DFT results

ordered GaTe0.5Se0.25S0.25 [P3m1, no. 156] by PBE+D3(BJ) -> cell length a 3.894 Å, cell parameter along the c axis 16.11 Å
NbN [P-3m1], C substituting for N, 1 in 18 by r2SCAN meta-GGA -> cell length a 2.934 Å, cell parameter along the c axis 5.841 Å, average distance from the dopant site to its 6 nearest neighbors 2.237 Å, volume change per atom 0.454 %
ordered Hf0.75Zr0.25O2 [P-42m, no. 111], substitutional Ti on the Hf site (site 2 of 2), 1 in 6 by GGA-PBEsol -> cell length a 5.041 Å, cell parameter along the c axis 5.058 Å, average distance from the dopant site to its 4 nearest neighbors 1.880 Å, volume change per atom -1.435 %
rutile stannic oxide by GGA-PBE -> cell length a 4.828 Å, cell parameter along the c axis 3.238 Å [lab value: a = 4.761, c = 3.201 Å (tetragonal, polycrystal, minority phase in sintered SnTe pellet, powder XRD Rietveld)]
InGaAsSb [P3m1], Pb substituting for In (next to 1 As and 3 Sb), 1 in 8 by GGA-PBE -> cell length a 4.399 Å, cell parameter along the c axis 14.46 Å, average distance from the dopant site to its 4 nearest neighbors 2.875 Å, volume change per atom 1.236 %
ordered Sn0.25Ge0.75 [P3m1, no. 156], substitutional Bi on the Ge site (next to 1 Ge and 3 Sn), 1 in 27 by GGA-PBEsol -> cell length a 4.190 Å, cell parameter along the c axis 6.903 Å, average distance from the dopant site to its 4 nearest neighbors 2.816 Å, volume change per atom 2.217 %
2H-tungsten telluride [P63/mmc, no. 194] by rev-vdW-DF2 -> cell length a 3.550 Å, cell parameter along the c axis 14.12 Å, ρ 9.462 g/cm³, ⟨dNN⟩ 2.743 Å, average distance d_avg from Te to the 3 nearest atoms 2.743 Å [lab value: WTe2 (orthorhombic, Pmn21): density = 9.49 g/cm³]
VMnAlC [P-6m2], Sn substituting for Al (next to 6 Al and 6 Mn), 25% Sn by GGA-PBE -> cell length a 2.947 Å, cell parameter along the c axis 12.70 Å, average distance from the dopant site to its 12 nearest neighbors 2.875 Å, volume change per atom 4.179 %
HfSnS2Te2, 2D form by GGA-PBE -> cell length a 3.813 Å, lattice parameter b 6.752 Å, ⟨dNN⟩ 2.677 Å, height difference Δz between the highest and lowest atoms 3.797 Å, average distance d_avg from S to the 3 nearest atoms 2.617 Å
GaAlO3 [R32], Sn substituting for Al, 1 in 8 by GGA-PBE -> cell length a 5.010 Å, cell parameter along the c axis 13.53 Å, average distance from the dopant site to its 6 nearest neighbors 2.159 Å, volume change per atom 4.047 %
GeSi5 [Imm2, no. 44], substitutional As on the Si site (next to 4 Si), 20% As by GGA-PBEsol -> cell length a 3.927 Å, lattice parameter b 11.64 Å, cell parameter along the c axis 5.471 Å, average distance from the dopant site to its 4 nearest neighbors 2.420 Å, volume change per atom 1.429 %
TaMoS3Se [P3m1, no. 156], substitutional Sb on the Mo site, 1 in 4 by PBE+D3(BJ) -> cell length a 3.340 Å, cell parameter along the c axis 12.07 Å, average distance from the dopant site to its 6 nearest neighbors 2.578 Å, volume change per atom 4.061 %
SnCuO2 [P4mm, no. 99], substitutional Cd on the Cu site, 1 in 8 by PBE+D3(BJ) -> cell length a 3.845 Å, cell parameter along the c axis 4.248 Å, average distance from the dopant site to its 4 nearest neighbors 2.314 Å, volume change per atom 2.680 %
AuCdSb [F-43m, no. 216] by GGA-PBE -> cell length a 6.675 Å, ρ 9.630 g/cm³, ⟨dNN⟩ 2.890 Å, smallest interatomic separation 2.890 Å
TaWMoP3 [Amm2, no. 38], substitutional C on the P site (next to 4 Mo and 2 W), 16.7% C by r2SCAN meta-GGA -> cell length a 3.171 Å, lattice parameter b 3.215 Å, cell parameter along the c axis 16.79 Å, average distance from the dopant site to its 6 nearest neighbors 2.365 Å, volume change per atom -4.234 %
ZrSeTe [P-6m2, no. 187], substitutional As on the Se site, 1 in 8 by PBE+D3(BJ) -> cell length a 3.805 Å, cell parameter along the c axis 13.02 Å, average distance from the dopant site to its 3 nearest neighbors 2.637 Å, volume change per atom 2.270 %
WMoSe2Te2 [Pm] by rev-vdW-DF2 -> cell length a 5.902 Å, lattice parameter b 3.418 Å, cell parameter along the c axis 7.164 Å, ρ 8.193 g/cm³, ⟨dNN⟩ 2.606 Å, angle β between the conventional lattice vectors a and c 103.7 degrees
VNbS4 [P-6m2, no. 187], substitutional Ru on the Nb site, 1 in 4 by rVV10 -> cell length a 3.265 Å, cell parameter along the c axis 12.14 Å, average distance from the dopant site to its 6 nearest neighbors 2.431 Å, volume change per atom -1.930 %
GaInO3 [R3c, no. 161] by r2SCAN meta-GGA -> cell length a 5.265 Å, cell parameter along the c axis 13.82 Å, ρ 6.982 g/cm³, ⟨dNN⟩ 1.980 Å, smallest interatomic separation 1.946 Å
Ti3CN2 [P-3m1, no. 164] by GGA-PBEsol -> cell length a 2.996 Å, cell parameter along the c axis 7.335 Å, ρ 5.347 g/cm³, ⟨dNN⟩ 2.109 Å, smallest interatomic separation 2.103 Å
ordered WS0.5Se1.5 [P-3m1, no. 164], substitutional P on the S site, 16.7% P by PBE+D3(BJ) -> cell length a 3.252 Å, cell parameter along the c axis 24.98 Å, average distance from the dopant site to its 3 nearest neighbors 2.427 Å, volume change per atom -0.565 %
ordered Ge0.5Si0.5O2 [C2221, no. 20], substitutional Sb on the Ge site, 1 in 4 by GGA-PBEsol -> cell length a 6.918 Å, lattice parameter b 7.280 Å, cell parameter along the c axis 7.356 Å, average distance from the dopant site to its 4 nearest neighbors 1.983 Å, volume change per atom 5.390 %
Li2CuP [P63/mmc, no. 194], substitutional Pb on the Li site, 1 in 16 by r2SCAN meta-GGA -> cell length a 4.020 Å, cell parameter along the c axis 8.066 Å, average distance from the dopant site to its 11 nearest neighbors 2.890 Å, volume change per atom 5.614 %
SnCu, (10-10) film, about 7 Å thick by GGA-PBEsol -> cell length a 4.115 Å, lattice parameter b 4.991 Å, ⟨dNN⟩ 2.546 Å, height difference Δz between the highest and lowest atoms 5.441 Å